First-principles data

When a Th2Cu(101) slab [I4/mcm] (8.9 Å film) is calculated with r²SCAN, the surface energy is 1.3 J/m².